Within r2SCAN+rVV10, La3SnS3 (C2) is found to have a density of 5.77 g/cm³, an energy above competing phases of 78 meV/atom and a cohesive energy of 5.68 eV/atom.

Within r2SCAN, Hf2Be4O (P-6m2, No. 187) is found to have a density of 8.25 g/cm³, an energy above competing phases of 186 meV/atom, a cohesive energy of 5.20 eV/atom and a states at Fermi level of 0.19 per eV per atom.

Within r2SCAN, YMgSi (P-62m, No. 189) is found to have a density of 3.62 g/cm³, an energy above competing phases of 93 meV/atom, a cohesive energy of 4.06 eV/atom and a states at Fermi level of 0.39 per eV per atom.

Zr2Re3Os (P63/mmc, No. 194) was studied in PBE, where its density equals 14.83 g/cm³, its cohesive energy equals 7.78 eV/atom and its states at Fermi level equals 0.89 per eV per atom.

Within r2SCAN+rVV10, TaNiGa (F-43m, No. 216) is found to have a density of 11.20 g/cm³, an energy above competing phases of -9 meV/atom and a cohesive energy of 5.82 eV/atom.

TlFeF6 (R-3, No. 148) was studied in r2SCAN, where its density equals 5.58 g/cm³ and its cohesive energy equals 3.79 eV/atom.

In the lab, Se4S4 (phase not stated) shows a density of 3.056 g/cm³ (273 K). Se4S4 (P2/c, No. 13) was studied in r2SCAN+rVV10, where its density equals 3.30 g/cm³, its energy above competing phases equals 24 meV/atom and its cohesive energy equals 2.87 eV/atom.

Experiment gives PtSb2 (Pa-3) a density of 10.964 g/cm³ (300 K). Within r2SCAN+rVV10, pyrite-type PtSb2 is found to have a density of 10.71 g/cm³, an energy above competing phases of -199 meV/atom, a cohesive energy of 4.43 eV/atom and a states at Fermi level of 0.039 per eV per atom.

Within r2SCAN, ReCo3P2 (Pmn21, No. 31) is found to have a density of 10.45 g/cm³, a cohesive energy of 5.09 eV/atom and a states at Fermi level of 0.203 per eV per atom.

Within r2SCAN, CeCoGa5 (P4/mmm, No. 123) is found to have a density of 7.38 g/cm³, an energy above competing phases of 1 meV/atom, a cohesive energy of 3.70 eV/atom and a states at Fermi level of 0.54 per eV per atom.

Within r2SCAN, BeCN2 (Cmm2, No. 35) is found to have a density of 2.09 g/cm³ and a cohesive energy of 5.74 eV/atom.

CsNa2P (P-6m2, No. 187) was studied in LAK, where its density equals 2.54 g/cm³, its energy above competing phases equals 113 meV/atom and its states at Fermi level equals 0.07 per eV per atom.

Rb2FeI4 (P-1, No. 2) was studied in r2SCAN+U, where its density equals 3.82 g/cm³ and its energy above competing phases equals -22 meV/atom.

KCuAlF6 (P4mm) was studied in r2SCAN, where its density equals 3.40 g/cm³, its energy above competing phases equals 45 meV/atom and its cohesive energy equals 4.52 eV/atom.

Within r2SCAN+rVV10, Bi2SiO4Cl2 (C2/c, No. 15) is found to have a density of 6.17 g/cm³, an energy above competing phases of 156 meV/atom and a cohesive energy of 4.52 eV/atom.

Within r2SCAN, NaCo8S8 (Fm-3m, No. 225) is found to have a density of 4.05 g/cm³, an energy above competing phases of 91 meV/atom and a cohesive energy of 4.15 eV/atom.